DFT results

Within r²SCAN+rVV10, MoCl5 on hydroxyl-covered monoclinic HfO2 (-111) with μ1-OH, bridging OH and H2O densities of 2.3, 2.3 and 2.3 nm⁻², respectively (coverage 0.76 per nm², intact) (remark: partly dissociated, with a bond stretched by over 18%; a bond of the surface opens) is found to have a shortest Cl(adsorbate)-Hf(surface) bond length of 2.73 Å, a shortest Mo(adsorbate)-O(surface) bond length of 1.74 Å, a shortest H···Cl hydrogen-bond distance (surface O-H donor) of 2.16 Å and a maximum change in Mo–Cl bond length upon adsorption of 0.413 Å.